Calculated properties

Task: estimate the PET-MAD-S 1.6 (machine-learned potential) result for MgSnN2 (R3m, No. 160) (+2% biaxial strain in the (11-20) plane).
Answer: lowest q = 0 optical phonon frequency ν_opt (minus sign if imaginary) 135.4 cm^-1

Q: What does GGA-PBEsol give for Ga2AlSb3 (I-4m2, No. 119) (-3% biaxial strain in the (001) plane)?
A: The lowest q = 0 optical phonon frequency ν_opt (minus sign if imaginary) is 47.94 cm^-1.

Task: estimate the PET-MAD-S 1.6+D3(BJ) (machine-learned potential) result for Ag4I3Cl (Pm-3m).
Answer: lowest q = 0 optical phonon frequency ν_opt (minus sign if imaginary) -39.12 cm^-1

Q: What does GGA-PBE give for TiNi (P4/mmm, No. 123)?
A: The lowest q = 0 optical phonon frequency ν_opt (minus sign if imaginary) is 200.7 cm^-1.